Co8Ir (I4/mmm)
functional: r2SCAN
μ_Ir: 0.83 μB